As2Ni4Sr (space group R-3m); DFT (r2SCAN); B_0 112 GPa
spinel cadmium indium selenide; DFT (r2SCAN); mass per unit volume 5.84 g/cm³; formation energy ΔE_cp relative to the most competing phases 19 meV per atom; cohesive energy 3.00 eV atom⁻¹; vs lab value: CdIn2Se4 (tetragonal pseudocubic, P-42m): density = 5.54 g/cm³
LaFe(BO3)2 (space group R-3); r²SCAN+U; atomic volume 11 A^3/atom
CoIr (space group Pmma); DFT (r2SCAN); net magnetization 0.0 Bohr magnetons per atom
zircon-type scandium orthovanadate (space group I4_1/amd); DD-RSH-CAM; computed excess of the smallest direct bandgap over the fundamental bandgap at the DD-RSH-CAM level 0.00 eV
Al5FeHf (space group P4/mmm); DFT (r2SCAN); root-mean-square Fermi speed ⟨v_F²⟩^(1/2) 4.31 10⁵ m/s; a-axis plasma frequency 3.89 eV; b-axis plasma frequency 3.89 eV; ħω_p,c 3.05 eV
Ca2Mn3O8 (space group C2/m); DFT (r2SCAN); surface energy weighted by Wulff facet area fractions 1.13 J/m2; fraction of the Wulff shape covered by the predominant {hkl} family 39 %; degree of flatness of the equilibrium particle shape 1.168; elongation of the Wulff shape 1.19; Wulff shape sphericity Ψ 0.92; nanoparticle formation energy (size 5 nm) -2.417 eV atom⁻¹
Al2CNTi4 (space group P-3m1); DFT (r2SCAN); mass per unit volume 4.19 g/cm³; formation energy ΔE_cp relative to the most competing phases 4 meV per atom; cohesive energy 5.83 eV atom⁻¹; density of states at the Fermi energy 0.51 per eV per atom; vs lab value: Ti2AlC0.5N0.5 (alloy, 211 MAX phase, P63/mmc): density = 4.2 g/cm³
CeScSb (space group I4/mmm); DFT (r2SCAN); atomic volume 28 A^3/atom
Ge2InO7Tb (space group C2/c); DFT (r2SCAN); mass per unit volume 5.89 g/cm³; formation energy ΔE_cp relative to the most competing phases 21 meV per atom
Se4SnZn2 (space group I-4); DFT (r2SCAN); mass per unit volume 5.23 g/cm³; formation energy ΔE_cp relative to the most competing phases 22 meV per atom; cohesive energy 2.98 eV atom⁻¹
B3Re7 (space group P6_3mc), (0001) surface; RPBE; E_ads(C) from RPBE 0.51 eV
GeO9V3 (space group Cc); r²SCAN+U; computed band gap E_g 0.8 eV
Ca2Fe2O7 (space group Fd-3m); r²SCAN+U; mass per unit volume 4.13 g/cm³; formation energy ΔE_cp relative to the most competing phases 145 meV per atom; density of states at the Fermi energy 0.13 per eV per atom
caesium dithionate (space group P6_3mc); DFT (r2SCAN); mass per unit volume 3.48 g/cm³; formation energy ΔE_cp relative to the most competing phases 17 meV per atom; cohesive energy 4.19 eV atom⁻¹; vs lab value: Cs2S2O6 (hexagonal K1_2, P6322): density = 3.49 g/cm³
Cd4SSe3 (space group Pmn2_1); hybrid DFT (HSE06); computed band gap E_g 1.7 eV
Zn3MoN4 (space group Pmn21); r²SCAN (on a learned potential's structures, which DFT didn't relax again where its forces were small, with any size correction from that potential's own relaxations); copper interstitial migration energy along the most favorable pathway 0.611 eV
BaMg2S3 (space group Immm); DFT (r2SCAN); computed band gap E_g 2.4 eV
Hf2N3Ti (space group I4/mmm), B interstitial; DFT (r2SCAN) (remark: with the framework broken); binding energy of a single interstitial B atom -3.23 eV
Ba2TaN3 (space group C2/c); G0W0@r²SCAN (with r²SCAN's spin-orbit coupling added); computed minimum direct band gap (G0W0+SOC) 3.14 eV; computed minimum direct gap minus fundamental gap from G0W0 with spin-orbit coupling 0.00 eV
Ni3Ta4 (space group P6/mmm); r²SCAN+rVV10; B_0 232 GPa
Ca2Pb2Te5Tl (space group I4/mmm); DFT (r2SCAN); B_0 39 GPa
Cu8GeS12Sn3 (space group P1); hybrid DFT (HSE06); computed band gap E_g 0.9 eV
As2CuIn3Se2 (space group Cmm2); r²SCAN+rVV10; atomic volume 26 A^3/atom